Relaxed structures from a DFT study of these cases:
- C on O's site with added H near the interface of amorphous SiO2 on amorphous InGaZnO4
- C on O's site near the interface of amorphous SiO2 on amorphous InGaZnO4

They can include metastable forms and reference structures, such as a clean host or a free molecule. Learned potentials proposed many of the starting structures, and made any amorphous part.

A periodic cell (CGa20In20O149Si35Zn20, charge +4), relaxed in r2SCAN:
245
Lattice="11 0 0 0 11 0 0 0 26.3236" pbc="T T T"
O 6.894 4.58 0.02
Si 9.327 10.123 0.113
O 7.63 10 0.189
O 4.699 10.311 0.188
O 6.72 1.93 0.373
O 9.777 0.583 0.501
Zn 8.866 2.186 0.477
Zn 0.469 5.82 0.522
O 1.562 7.5 0.519
O 4.646 3.787 0.561
Ga 6.283 0.195 0.716
O 2.14 2.529 0.725
O 2.039 10.421 0.835
In 5.412 5.833 0.918
O 9.571 6.062 0.985
O 6.628 7.523 1.165
O 10.018 9.075 1.18
Ga 0.928 8.787 1.846
Zn 3.051 3.89 1.937
In 8.63 7.609 1.857
O 9.154 3.274 2.073
In 1.917 1.034 2.189
O 1.129 4.777 2.156
O 6.091 10.868 2.506
Zn 4.638 9.441 2.592
O 4.344 5.439 2.704
Ga 10.77 3.644 2.805
O 2.757 8.494 2.803
O 0.022 7.547 3.097
Zn 7.923 2.486 3.249
O 6.08 2.893 3.236
O 0.744 10.272 3.199
O 3.529 10.979 3.346
O 0.552 2.087 3.391
O 3.227 2.592 3.469
Zn 3.717 7.045 3.709
O 8.183 8.562 3.661
Ga 5.593 4.56 3.803
Zn 0.891 5.969 3.783
Zn 7.49 10.338 3.794
O 7.055 5.675 3.912
In 5.076 1.247 4.009
Ga 2.3 9.828 4.117
O 8.587 0.925 4.165
O 5.162 8.308 4.231
O 10.431 4.584 4.454
In 10.666 0.628 4.62
Zn 6.875 7.458 4.796
In 9.996 8.219 4.771
O 2.447 6.194 4.946
Ga 2.564 2.205 5.152
In 8.481 4.951 5.292
O 6.295 10.963 5.294
O 1.733 0.584 5.472
O 4.844 4.647 5.51
O 7.348 3.241 5.726
O 2.625 9.056 5.718
O 10.092 9.978 5.784
O 8.667 6.943 5.875
Zn 5.127 9.409 5.893
O 4.262 1.888 5.959
Zn 10.913 3.683 6.202
Ga 3.167 4.972 6.212
O 0.247 7.138 6.159
In 7.956 1.224 6.278
O 10.147 1.902 6.265
O 1.91 3.569 6.3
Ga 1.989 7.527 6.497
Ga 5.712 3.518 6.75
O 6.243 7.984 6.878
O 9.503 4.768 7.312
In 2.079 10.507 7.278
O 3.203 6.398 7.421
Ga 10 6.656 7.45
O 4.301 10.152 7.533
O 6.198 1.857 7.627
Ga 4.588 0.975 7.673
Zn 9.918 9.919 7.694
O 6.522 4.863 7.924
Zn 5.301 6.566 7.888
O 7.919 10.632 7.877
O 4.065 3.916 7.973
Ga 7.481 8.779 7.976
Zn 10.523 1.697 8.225
O 1.722 8.61 8.23
O 9.213 8.141 8.316
O 2.845 1.261 8.402
O 8.638 2.159 8.421
O 0.348 10.963 8.434
Ga 2.508 3.072 8.529
Ga 8.069 3.931 8.548
O 0.395 6.2 8.796
O 0.686 3.221 8.857
Ga 7.107 1.174 9.228
In 2.318 6.964 9.427
O 4.481 7.535 9.445
Ga 10.882 4.684 9.63
O 5.193 0.597 9.67
Zn 5.162 3.988 9.723
O 6.87 8.725 9.748
In 4.82 9.548 9.668
O 9.018 4.841 9.942
Zn 0.939 9.577 9.901
O 6.852 3.065 10
O 3.329 3.103 10.38
O 2.869 10.051 10.658
In 3.191 1.081 10.785
O 6.244 5.682 10.797
Ga 7.975 6.051 10.794
O 10.317 10.14 10.827
O 7.733 0.474 10.86
O 3.337 5.794 10.851
In 8.377 9.465 10.95
Ga 4.843 6.801 11.217
O 1.363 7.997 11.18
O 9.737 2.374 11.42
O 0.633 4.88 11.355
Ga 10.525 0.722 11.728
Zn 2.508 4.281 11.661
O 8.974 7.215 11.704
In 7.709 2.351 11.799
O 1.27 1.326 11.881
O 4.759 8.533 12.014
O 5.686 2.398 12.431
In 0.203 6.798 12.381
Zn 10.756 3.602 12.505
In 2.689 9.022 12.621
O 3.618 0.805 12.949
O 7.53 9.289 12.912
O 4.825 6.042 13.185
O 7.553 4.731 13.319
O 9.871 10.847 13.386
Ga 5.698 9.142 13.528
Si 5.045 1.315 13.553
O 2.972 4.398 13.63
O 10.367 5.289 13.632
O 2.23 7.042 13.599
Zn 8.418 7.763 13.586
O 5.984 0.021 13.706
In 5.253 3.997 13.751
O 10.325 8.166 13.776
Zn 7.928 0.038 13.859
Si 3.343 5.958 13.903
O 1.264 10.054 13.883
In 1.745 1.239 13.967
O 8.258 1.977 13.962
O 10.934 2.437 14.009
Si 10.704 9.689 14.212
C 7.749 5.221 14.44
O 4.042 9.196 14.539
O 6.468 7.692 14.606
O 4.91 2.293 14.817
Si 9.58 2.296 14.881
Si 9.669 5.2 15.065
O 6.649 5.182 15.244
O 4.115 6.06 15.547
O 9.319 3.738 15.602
Si 5.818 6.616 15.603
O 10.152 9.763 15.743
O 2.064 1.989 15.789
O 9.854 1.292 16.089
Si 3.987 9.719 16.104
O 10.397 6.04 16.207
O 5.321 10.586 16.334
O 2.684 10.58 16.457
O 7.815 10.803 16.52
Si 9.438 10.863 16.706
O 1.861 5.185 16.905
O 4.347 3.937 16.99
Si 2.391 1.083 17.066
Si 3.458 5.26 17.07
O 6.096 6.907 17.132
O 4.06 8.474 17.125
Si 6.427 0.254 17.292
O 6.211 1.864 17.335
Si 0.38 5.703 17.488
O 3.676 1.599 17.921
Si 4.891 2.653 17.891
O 1.177 1.004 18.107
Si 4.904 7.513 18.11
O 0.625 7.104 18.228
O 9.891 10.731 18.226
O 3.929 6.21 18.272
O 10.651 4.603 18.404
O 6.376 10.652 18.786
Si 10.88 0.768 19.023
O 10.038 2.141 19.187
O 5.309 3.261 19.323
O 5.649 8.186 19.35
Si 10.339 3.641 19.698
Si 1.146 7.464 19.721
O 2.597 8.2 19.652
Si 5.798 9.718 19.977
O 0.308 0.131 20.424
O 3.096 4.105 20.35
O 4.276 10.065 20.4
O 1.292 6.08 20.522
O 0.14 8.489 20.458
O 0.657 3.554 20.61
Si 4.677 3.967 20.634
O 9.123 4.2 20.624
O 5.219 5.484 20.843
Si 3.28 8.917 20.958
Si 1.75 4.63 21.062
Si 0.555 9.815 21.322
O 6.684 9.83 21.3
O 4.018 7.743 21.805
O 2.106 9.646 21.774
O 4.961 3.095 21.956
Si 4.987 6.479 22.107
Si 8.823 4.034 22.218
O 7.535 3.097 22.455
O 6.449 7.035 22.457
O 1.924 4.748 22.653
O 10.725 9.945 22.668
O 6.021 0.918 22.848
Si 6.685 10.444 22.833
O 10.168 3.486 22.933
O 8.862 8.117 22.854
Si 6.102 2.517 22.95
O 8.536 5.473 22.966
Si 7.846 6.931 23.22
O 8.253 10.672 23.188
O 4.36 5.589 23.331
Si 9.383 9.552 23.428
Si 2.908 5.07 23.886
O 5.976 9.472 23.892
O 5.788 2.989 24.477
Si 10.56 3.469 24.511
O 2.346 6.349 24.726
O 0.713 2.371 24.801
O 2.951 3.699 24.769
O 7.582 6.952 24.836
O 9.717 9.484 25.001
O 10.891 4.949 25.142
O 2.832 9.1 25.089
O 2.964 0.922 25.163
O 9.102 3.202 25.225
Si 2.219 2.38 25.42
In 8.713 5.293 25.623
In 6.183 8.471 25.631
Si 2.755 7.581 25.7
Si 3.121 10.477 25.927
Si 5.951 3.259 26.062
O 4.312 7.29 26.173

A periodic cell (CGa20In20O149Si35Zn20, charge +2), relaxed in r2SCAN:
245
Lattice="11 0 0 0 11 0 0 0 26.3236" pbc="T T T"
O 6.871 4.577 0.027
Si 9.308 10.119 0.1
O 4.708 10.32 0.128
O 7.612 9.994 0.166
O 6.7 1.926 0.391
O 9.741 0.587 0.471
O 1.539 7.501 0.53
Zn 8.838 2.198 0.57
O 4.62 3.789 0.558
Zn 0.443 5.811 0.561
Ga 6.273 0.189 0.724
O 2.132 2.534 0.729
O 2.057 10.436 0.84
In 5.391 5.833 0.93
O 9.543 6.07 0.986
O 6.613 7.52 1.164
O 9.998 9.074 1.169
In 8.617 7.611 1.883
Ga 0.92 8.771 1.884
Zn 3.026 3.893 1.965
O 9.1 3.29 2.147
In 1.922 1.036 2.207
O 1.098 4.777 2.184
O 6.083 10.831 2.501
O 4.331 5.434 2.71
Zn 4.647 9.412 2.663
O 2.742 8.484 2.826
Ga 10.735 3.65 2.854
O 10.994 7.53 3.105
O 6.033 2.886 3.189
O 0.74 10.262 3.196
O 0.504 2.064 3.354
Zn 7.893 2.543 3.404
O 3.536 10.96 3.351
O 3.184 2.561 3.456
Zn 3.697 7.031 3.746
O 8.174 8.561 3.676
Ga 5.595 4.554 3.806
Zn 7.486 10.337 3.812
O 7.056 5.668 3.937
Zn 0.863 5.96 3.853
In 5.075 1.237 4.021
Ga 2.288 9.842 4.143
O 8.583 0.911 4.184
O 5.156 8.276 4.259
O 10.42 4.583 4.499
In 10.663 0.637 4.638
Zn 6.877 7.448 4.848
In 9.989 8.22 4.798
O 2.445 6.177 4.968
Ga 2.571 2.2 5.172
O 6.279 10.942 5.287
In 8.466 4.96 5.374
O 1.738 0.567 5.452
O 4.834 4.609 5.496
O 7.346 3.204 5.614
O 2.624 9.046 5.728
O 10.126 9.979 5.793
O 4.261 1.863 5.948
O 8.662 6.958 5.886
Zn 5.121 9.395 5.926
O 0.247 7.129 6.165
In 7.973 1.23 6.303
O 10.152 1.915 6.273
O 1.913 3.575 6.268
Zn 10.922 3.703 6.287
Ga 3.188 4.963 6.257
Ga 1.987 7.525 6.534
Ga 5.725 3.522 6.758
O 6.26 7.99 6.893
In 2.095 10.507 7.293
O 9.502 4.794 7.352
O 3.208 6.403 7.434
Ga 10.017 6.676 7.5
O 4.303 10.154 7.546
O 6.217 1.861 7.596
Ga 4.606 0.975 7.693
Zn 9.943 9.944 7.718
O 6.595 4.893 7.799
O 7.942 10.664 7.848
O 4.081 3.921 7.96
Zn 5.394 6.562 7.99
Ga 7.49 8.814 7.989
O 1.73 8.604 8.244
Zn 10.516 1.709 8.259
O 9.227 8.188 8.292
O 2.857 1.265 8.377
O 8.637 2.191 8.429
O 0.373 10.989 8.43
Ga 2.528 3.071 8.558
Ga 8.041 3.97 8.643
O 0.691 3.257 8.782
O 0.4 6.197 8.801
Ga 7.12 1.163 9.238
In 2.351 6.92 9.439
O 4.484 7.555 9.456
Ga 10.866 4.678 9.648
O 5.214 0.617 9.654
O 6.86 8.846 9.727
In 4.827 9.559 9.725
Zn 5.098 4.06 9.858
Zn 0.979 9.541 9.921
O 6.825 3.091 9.96
O 9.026 4.788 10.041
O 3.311 3.075 10.359
O 3.481 5.654 10.715
O 6.287 5.736 10.678
O 2.893 10.056 10.701
In 3.204 1.081 10.822
O 10.343 10.115 10.774
O 7.8 0.458 10.856
In 8.423 9.357 10.987
Ga 8.013 5.814 11.231
Ga 4.883 6.781 11.236
O 1.431 7.94 11.168
O 0.698 4.875 11.305
O 9.849 2.375 11.366
O 9.065 7.255 11.574
Ga 10.562 0.692 11.69
In 7.829 2.381 11.727
Zn 2.563 4.269 11.693
O 1.3 1.289 11.862
O 4.761 8.52 12.023
O 5.816 2.505 12.35
In 0.195 6.776 12.36
Zn 10.864 3.587 12.518
In 2.675 8.961 12.673
O 3.674 1.087 12.95
O 7.52 9.229 12.95
O 7.781 4.965 13.002
O 4.83 5.931 13.126
O 9.867 10.841 13.31
Si 5.138 1.504 13.518
Ga 5.645 9.238 13.535
O 5.979 0.118 13.623
O 2.824 4.342 13.61
O 10.576 5.22 13.639
O 2.338 7.006 13.588
Zn 8.407 7.666 13.611
Zn 7.927 0.041 13.699
In 5.851 4.135 13.722
O 10.385 8.199 13.696
O 8.282 1.973 13.889
Si 3.365 5.82 13.887
O 1.263 10.109 13.878
In 1.792 1.27 13.957
O 10.96 2.362 14
C 8.047 5.818 14.215
Si 10.704 9.703 14.161
O 3.9 9.453 14.467
Si 9.579 2.299 14.847
O 5.167 2.51 14.769
O 6.07 7.995 14.83
Si 9.653 5.2 14.973
O 6.865 5.496 15.066
O 9.331 3.73 15.534
O 4.132 5.938 15.526
Si 5.816 6.669 15.607
O 10.108 9.769 15.682
O 2.216 1.927 15.796
O 9.79 1.29 16.07
Si 3.94 9.747 16.081
O 10.398 5.992 16.175
O 5.25 10.66 16.313
O 2.636 10.506 16.64
O 7.777 10.764 16.557
Si 9.4 10.852 16.663
O 1.847 5.106 16.884
Si 3.447 5.215 17.026
O 4.113 8.435 17.013
Si 2.409 1.059 17.118
O 4.329 3.892 17.072
O 6.069 6.765 17.18
Si 6.39 0.244 17.282
O 6.211 1.854 17.382
Si 0.364 5.643 17.431
Si 4.886 2.622 17.944
O 3.682 1.554 18.01
O 1.143 1.117 18.107
Si 4.872 7.466 18.062
O 3.837 6.212 18.233
O 0.622 7.041 18.197
O 9.906 10.721 18.175
O 10.638 4.572 18.406
O 6.31 10.621 18.774
Si 10.854 0.77 18.991
O 9.983 2.118 19.227
O 5.566 8.162 19.332
O 5.315 3.212 19.388
O 2.561 8.191 19.628
Si 10.31 3.627 19.695
Si 1.124 7.426 19.679
Si 5.737 9.688 19.954
O 0.298 0.093 20.376
O 3.067 4.058 20.377
O 0.103 8.446 20.415
O 4.228 10.051 20.415
O 1.29 6.068 20.524
O 0.617 3.545 20.632
O 9.1 4.19 20.641
Si 4.648 3.936 20.659
O 5.176 5.46 20.852
Si 3.235 8.889 20.942
Si 1.723 4.614 21.064
Si 0.512 9.775 21.275
O 6.634 9.803 21.279
O 3.976 7.721 21.797
O 2.051 9.598 21.765
O 4.923 3.09 22.003
Si 4.951 6.465 22.104
Si 8.794 4.013 22.229
O 6.418 7.014 22.446
O 7.509 3.068 22.464
O 10.669 9.922 22.615
O 1.893 4.75 22.658
Si 6.642 10.412 22.811
O 5.987 0.893 22.851
O 8.831 8.088 22.859
Si 6.075 2.492 22.968
O 10.127 3.467 22.968
O 8.494 5.448 22.982
Si 7.806 6.91 23.225
O 8.211 10.643 23.166
O 4.331 5.59 23.342
Si 9.349 9.533 23.41
Si 2.876 5.074 23.89
O 5.946 9.43 23.868
O 5.777 2.963 24.497
Si 10.531 3.459 24.545
O 2.318 6.356 24.73
O 0.694 2.368 24.814
O 2.926 3.703 24.77
O 7.539 6.939 24.838
O 9.703 9.489 24.98
O 2.808 9.101 25.094
O 2.948 0.929 25.152
O 10.87 4.944 25.159
O 9.088 3.192 25.283
Si 2.203 2.382 25.429
In 8.687 5.291 25.634
In 6.15 8.478 25.639
Si 2.729 7.584 25.71
Si 3.117 10.485 25.922
Si 5.932 3.25 26.081
O 4.285 7.288 26.18

A periodic cell (CGa20In20O149Si35Zn20, charge +3, net moment 1 μB), relaxed in r2SCAN:
245
Lattice="11 0 0 0 11 0 0 0 26.3236" pbc="T T T"
O 6.878 4.589 0.02
Si 9.312 10.13 0.106
O 4.712 10.33 0.135
O 7.616 10.008 0.182
O 6.709 1.94 0.389
O 9.756 0.595 0.473
Zn 8.852 2.205 0.528
Zn 0.45 5.827 0.544
O 1.547 7.514 0.527
O 4.63 3.799 0.554
Ga 6.276 0.204 0.723
O 2.138 2.546 0.726
O 2.059 10.444 0.84
In 5.397 5.844 0.92
O 9.551 6.081 0.983
O 6.616 7.533 1.165
O 10.004 9.087 1.179
In 8.618 7.621 1.875
Ga 0.921 8.788 1.871
Zn 3.039 3.902 1.953
O 9.125 3.291 2.118
In 1.927 1.048 2.201
O 1.109 4.787 2.173
O 6.084 10.852 2.505
Zn 4.648 9.429 2.645
O 4.342 5.443 2.709
Ga 10.751 3.654 2.836
O 2.753 8.496 2.818
O 0.007 7.548 3.108
O 6.053 2.896 3.21
O 0.746 10.275 3.198
Zn 7.907 2.524 3.339
O 0.526 2.081 3.37
O 3.536 10.976 3.356
O 3.203 2.583 3.466
Zn 3.708 7.043 3.73
O 8.179 8.565 3.679
Ga 5.599 4.564 3.808
Zn 0.875 5.972 3.821
Zn 7.488 10.342 3.806
O 7.061 5.676 3.936
In 5.079 1.248 4.022
Ga 2.295 9.842 4.134
O 8.588 0.922 4.177
O 5.16 8.294 4.256
O 10.428 4.589 4.487
In 10.668 0.638 4.631
Zn 6.878 7.455 4.836
In 9.992 8.222 4.797
O 2.446 6.191 4.957
Ga 2.573 2.208 5.17
O 6.289 10.957 5.292
In 8.477 4.958 5.351
O 1.738 0.583 5.468
O 4.844 4.633 5.509
O 7.347 3.221 5.659
O 2.618 9.056 5.728
O 10.114 9.985 5.794
O 8.667 6.952 5.895
Zn 5.13 9.406 5.92
O 4.266 1.883 5.961
Ga 3.182 4.976 6.232
O 0.246 7.132 6.175
In 7.969 1.231 6.292
O 10.157 1.916 6.27
O 1.92 3.578 6.293
Zn 10.923 3.702 6.255
Ga 1.988 7.529 6.52
Ga 5.727 3.521 6.758
O 6.256 7.989 6.892
In 2.089 10.513 7.291
O 9.508 4.784 7.359
O 3.202 6.4 7.431
Ga 10.006 6.674 7.492
O 4.301 10.159 7.543
O 6.216 1.86 7.614
Ga 4.603 0.98 7.694
Zn 9.93 9.941 7.712
O 6.572 4.87 7.867
O 7.926 10.655 7.862
O 4.09 3.921 7.982
Zn 5.366 6.556 7.95
Ga 7.486 8.798 7.997
Zn 10.529 1.708 8.243
O 1.728 8.61 8.242
O 9.224 8.18 8.309
O 2.853 1.268 8.397
O 8.647 2.17 8.425
O 0.363 10.979 8.445
Ga 2.529 3.079 8.549
Ga 8.061 3.943 8.627
O 0.698 3.244 8.821
O 0.389 6.211 8.822
Ga 7.132 1.142 9.224
In 2.337 6.945 9.432
O 4.487 7.548 9.444
Ga 10.876 4.681 9.642
O 5.205 0.614 9.663
O 6.853 8.801 9.743
In 4.823 9.56 9.702
Zn 5.151 4.007 9.791
Zn 0.955 9.554 9.91
O 6.857 3.059 9.994
O 9.032 4.782 10.038
O 3.33 3.092 10.375
O 6.245 5.679 10.725
O 2.878 10.056 10.686
In 3.193 1.083 10.807
O 3.395 5.749 10.802
O 10.321 10.083 10.812
O 7.769 0.424 10.852
In 8.388 9.363 11.005
Ga 7.987 5.797 11.165
Ga 4.87 6.801 11.213
O 1.399 7.969 11.18
O 0.682 4.858 11.332
O 9.782 2.335 11.398
Ga 10.529 0.668 11.706
Zn 2.554 4.279 11.684
O 9.009 7.199 11.678
In 7.759 2.304 11.778
O 1.269 1.291 11.873
O 4.767 8.538 12.012
O 5.743 2.453 12.385
In 0.203 6.78 12.359
Zn 10.829 3.551 12.482
In 2.683 8.983 12.645
O 3.641 0.962 12.959
O 7.665 4.944 13.049
O 7.539 9.201 12.984
O 4.852 6.059 13.161
O 9.861 10.819 13.357
Si 5.096 1.406 13.538
Ga 5.666 9.178 13.545
O 5.988 0.06 13.629
O 3.024 4.357 13.606
O 10.5 5.229 13.614
O 2.275 7.005 13.597
Zn 8.434 7.644 13.639
In 5.507 4.083 13.713
O 10.36 8.155 13.767
O 8.268 1.949 13.929
Si 3.381 5.905 13.892
O 1.26 10.063 13.885
Zn 7.927 10.998 13.855
In 1.752 1.23 13.96
O 10.95 2.407 14.017
C 7.891 5.62 14.201
Si 10.702 9.677 14.196
O 3.943 9.335 14.489
O 5.08 2.399 14.798
O 6.233 7.913 14.816
Si 9.57 2.308 14.861
Si 9.671 5.205 14.984
O 6.778 5.375 15.053
O 9.289 3.756 15.535
O 4.129 5.982 15.539
Si 5.816 6.634 15.628
O 10.136 9.777 15.725
O 2.149 1.882 15.802
O 9.823 1.315 16.089
Si 3.971 9.711 16.089
O 10.38 6.024 16.167
O 5.267 10.648 16.289
O 7.787 10.805 16.472
O 2.66 10.468 16.623
Si 9.411 10.877 16.677
O 1.835 5.147 16.876
O 4.303 3.891 17.038
Si 3.434 5.226 17.046
O 4.193 8.408 17.02
Si 2.394 1.014 17.119
O 6.101 6.705 17.193
Si 6.402 0.248 17.255
O 6.199 1.853 17.369
Si 0.354 5.682 17.441
Si 4.869 2.622 17.925
O 3.669 1.548 17.984
O 1.144 1.022 18.125
Si 4.923 7.436 18.09
O 0.61 7.083 18.189
O 9.848 10.744 18.204
O 3.857 6.205 18.251
O 10.622 4.604 18.39
O 6.373 10.588 18.729
Si 10.834 0.772 19.015
O 9.999 2.148 19.195
O 5.631 8.142 19.338
O 5.297 3.228 19.357
O 2.577 8.21 19.599
Si 10.31 3.652 19.687
Si 1.136 7.455 19.673
Si 5.789 9.685 19.935
O 0.235 0.119 20.42
O 3.073 4.071 20.376
O 0.126 8.473 20.419
O 4.269 10.053 20.352
O 1.305 6.084 20.494
O 0.624 3.569 20.608
Si 4.655 3.949 20.649
O 9.101 4.21 20.631
O 5.187 5.473 20.833
Si 3.261 8.916 20.906
Si 1.729 4.634 21.057
Si 0.53 9.796 21.292
O 6.666 9.823 21.265
O 2.091 9.656 21.719
O 3.991 7.744 21.766
O 4.944 3.097 21.984
Si 4.957 6.482 22.086
Si 8.804 4.032 22.224
O 6.423 7.027 22.437
O 7.524 3.085 22.458
O 1.886 4.774 22.65
O 10.73 9.889 22.662
O 6.017 0.906 22.84
Si 6.683 10.432 22.8
O 10.145 3.49 22.95
O 8.838 8.101 22.851
Si 6.092 2.505 22.959
O 8.502 5.465 22.977
O 8.258 10.663 23.136
Si 7.81 6.926 23.219
O 4.326 5.606 23.317
Si 9.372 9.536 23.414
Si 2.877 5.09 23.88
O 5.994 9.45 23.862
O 5.784 2.973 24.488
Si 10.541 3.478 24.528
O 2.325 6.37 24.726
O 0.699 2.384 24.809
O 2.93 3.718 24.76
O 7.542 6.953 24.832
O 9.69 9.485 24.991
O 2.816 9.115 25.09
O 2.953 0.941 25.153
O 10.876 4.961 25.15
O 9.091 3.21 25.256
Si 2.208 2.397 25.423
In 8.694 5.307 25.626
In 6.162 8.492 25.634
Si 2.737 7.597 25.705
Si 3.121 10.497 25.92
Si 5.94 3.263 26.072
O 4.294 7.302 26.174

A periodic cell (CGa20In20O149Si35Zn20, charge -2), relaxed in r2SCAN:
245
Lattice="11 0 0 0 11 0 0 0 26.3236" pbc="T T T"
O 4.741 10.336 0.034
O 7.615 9.988 0.106
Si 9.309 10.07 0.088
O 9.762 0.547 0.393
O 6.723 1.902 0.379
O 1.52 7.493 0.501
Zn 8.842 2.14 0.626
O 4.61 3.73 0.581
Zn 0.452 5.784 0.605
Ga 6.284 0.166 0.721
O 2.111 2.508 0.724
O 2.095 10.454 0.797
In 5.379 5.823 0.965
O 9.559 6.021 1.031
O 6.64 7.492 1.159
O 9.97 9.029 1.166
Ga 0.903 8.708 1.93
Zn 2.997 3.882 1.984
In 8.631 7.551 1.978
In 1.915 1.001 2.212
O 9.064 3.238 2.18
O 1.084 4.742 2.194
O 6.097 10.78 2.479
O 4.296 5.391 2.701
Zn 4.664 9.353 2.698
O 2.688 8.44 2.828
Ga 10.71 3.615 2.871
O 10.942 7.476 3.104
O 0.747 10.249 3.142
O 6.04 2.858 3.156
O 0.468 2.018 3.338
O 3.545 10.905 3.304
O 3.17 2.52 3.424
Zn 7.895 2.49 3.504
Zn 3.673 6.993 3.743
Ga 5.598 4.526 3.786
O 8.178 8.543 3.75
O 7.062 5.653 3.913
Zn 0.82 5.917 3.919
Zn 7.425 10.289 3.885
In 5.066 1.206 3.982
Ga 2.274 9.831 4.149
O 8.593 0.817 4.236
O 5.149 8.206 4.242
O 10.402 4.533 4.509
In 10.674 0.596 4.677
In 9.988 8.186 4.849
Zn 6.844 7.397 4.909
O 2.44 6.143 4.954
Ga 2.6 2.219 5.162
O 6.165 10.888 5.281
O 1.807 0.565 5.384
In 8.442 4.948 5.388
O 4.819 4.593 5.456
O 7.328 3.143 5.591
O 2.712 9.003 5.71
O 10.719 9.823 5.81
O 4.308 1.904 5.909
O 8.637 6.962 5.948
Zn 5.034 9.301 5.949
O 0.233 6.991 6.145
O 10.138 1.858 6.315
O 1.919 3.558 6.279
Zn 10.918 3.647 6.323
Ga 3.206 4.982 6.283
In 7.944 1.216 6.359
Ga 1.944 7.52 6.525
Ga 5.685 3.495 6.732
O 6.219 7.91 6.914
In 2.037 10.484 7.238
O 9.49 4.736 7.306
O 8.244 10.431 7.367
O 3.088 6.386 7.454
Ga 10.03 6.609 7.541
Ga 4.566 0.958 7.622
O 6.189 1.807 7.646
O 4.296 10.14 7.582
O 6.644 4.888 7.674
Zn 10.095 9.806 7.67
Ga 7.554 8.791 7.823
O 4.061 3.895 7.904
O 2.825 1.247 8.232
O 1.652 8.603 8.2
Zn 10.419 1.64 8.319
Zn 5.692 6.582 8.342
Ga 2.451 3.025 8.437
O 9.24 8.109 8.374
O 8.535 2.139 8.501
O 0.388 10.992 8.466
Ga 8.034 3.977 8.566
O 0.614 3.219 8.715
O 0.403 6.139 8.806
In 2.349 6.908 9.412
Ga 6.891 1.409 9.478
O 4.403 7.622 9.51
O 6.868 9.126 9.526
O 5.115 0.695 9.747
Ga 10.855 4.621 9.66
In 4.793 9.608 9.712
Zn 4.905 4.084 9.816
O 6.696 3.278 9.916
O 9.015 4.823 9.924
Zn 1.008 9.588 9.94
O 3.173 3.038 10.245
O 6.378 6.171 10.421
O 3.615 5.543 10.61
O 10.332 10.201 10.74
In 8.463 9.32 10.812
O 2.887 10.103 10.764
In 3.215 1.119 10.925
O 7.779 0.654 10.99
Ga 8.026 5.848 11.141
O 1.464 7.965 11.105
O 9.897 2.508 11.329
O 0.686 4.908 11.287
Ga 4.862 6.784 11.306
O 9.12 7.272 11.538
Ga 10.555 0.807 11.625
Zn 2.543 4.253 11.601
In 7.867 2.755 11.738
O 1.288 1.407 11.892
O 4.768 8.514 12.101
O 5.784 2.594 12.302
In 0.257 6.802 12.339
O 7.718 4.69 12.539
Zn 10.884 3.67 12.591
In 2.687 8.962 12.714
O 7.522 9.233 12.75
O 3.678 1.218 13.031
Zn 7.89 0.191 13.117
O 4.675 5.832 13.138
O 9.888 10.979 13.237
Si 5.191 1.64 13.502
O 2.545 4.271 13.494
O 2.256 6.949 13.461
Zn 8.56 7.741 13.47
O 5.977 0.197 13.572
O 10.46 5.325 13.607
O 10.499 8.349 13.595
Ga 5.711 9.312 13.55
O 8.253 2.036 13.826
In 6.056 4.313 13.789
Si 3.194 5.694 13.918
O 1.308 10.258 13.862
In 1.791 1.456 13.967
O 10.916 2.482 14.12
Si 10.74 9.859 14.074
O 3.918 9.449 14.489
Si 9.459 2.422 14.843
O 5.302 2.64 14.76
C 8.38 6.549 15.026
Si 9.748 5.352 15.067
O 6.91 5.722 15.089
O 6.257 8.428 15.059
O 9.123 3.902 15.418
O 3.539 5.744 15.523
O 10.137 9.935 15.597
O 2.272 1.982 15.842
Si 6.94 7.217 15.794
O 9.596 1.451 16.129
O 10.91 5.707 16.139
Si 3.997 9.77 16.083
O 5.246 10.776 16.303
Si 9.39 10.935 16.622
O 2.684 10.526 16.669
O 7.796 10.677 16.704
Si 3.516 5.143 17.025
Si 2.484 1.083 17.132
O 4.5 3.875 17.077
O 4.216 8.511 17.073
Si 6.402 0.232 17.311
O 6.492 7.138 17.33
O 6.318 1.846 17.456
O 1.998 4.817 17.503
Si 0.51 5.46 17.593
O 3.76 1.561 18.035
Si 4.977 2.62 17.96
Si 5.059 7.51 18.003
O 1.223 1.176 18.142
O 4.144 6.189 18.108
O 10.021 10.723 18.092
O 0.599 6.94 18.265
O 10.54 4.512 18.488
O 6.208 10.602 18.797
Si 10.932 0.733 18.968
O 10.007 2.024 19.3
O 5.356 3.17 19.444
O 5.513 8.141 19.432
Si 1.103 7.362 19.725
O 2.537 8.121 19.673
Si 10.291 3.541 19.757
Si 5.686 9.669 19.99
O 0.386 0.005 20.329
O 3.074 4.025 20.407
O 0.069 8.379 20.45
O 4.185 10.019 20.509
O 1.267 6.019 20.597
O 0.612 3.494 20.681
Si 4.653 3.892 20.686
O 9.061 4.078 20.681
O 5.193 5.408 20.894
Si 3.218 8.815 20.982
Si 1.726 4.561 21.097
Si 0.507 9.716 21.279
O 6.627 9.814 21.285
O 3.956 7.654 21.844
O 2.02 9.492 21.821
O 4.897 3.039 22.033
Si 4.96 6.42 22.134
Si 8.766 3.958 22.271
O 7.478 3.024 22.525
O 6.422 6.986 22.458
O 10.621 9.942 22.579
O 1.907 4.693 22.687
O 8.831 8.062 22.833
Si 6.621 10.373 22.83
O 5.958 0.85 22.891
O 8.489 5.423 22.946
Si 6.039 2.448 23.012
O 10.101 3.421 23.003
Si 7.816 6.879 23.232
O 8.187 10.611 23.197
O 4.349 5.541 23.372
Si 9.335 9.504 23.411
O 5.936 9.355 23.847
Si 2.879 5.063 23.916
O 5.727 2.917 24.525
Si 10.529 3.443 24.578
O 2.316 6.38 24.685
O 0.705 2.356 24.794
O 2.921 3.711 24.809
O 7.576 6.913 24.838
O 9.722 9.43 24.965
O 2.959 0.936 25.1
O 2.815 9.1 25.066
O 10.878 4.933 25.159
O 9.104 3.169 25.337
Si 2.204 2.369 25.438
In 8.683 5.265 25.704
Si 2.722 7.59 25.7
In 6.15 8.457 25.662
Si 3.14 10.493 25.888
Si 5.918 3.218 26.109
O 4.271 7.272 26.172
O 6.838 4.563 26.319
